r2SCAN+rVV10 run on SiHCl₃ adsorbate on the clean (110) surface of tungsten, coverage 0.88 per nm², intact (remark: at best metastable, as a reacted form is lower in r2SCAN+rVV10) finished: shortest bond from adsorbate Cl to surface W = 2.80 angstrom, largest Si-Cl bond length change upon adsorption = 0.017 angstrom, largest Si-H bond length change upon adsorption = 0.002 angstrom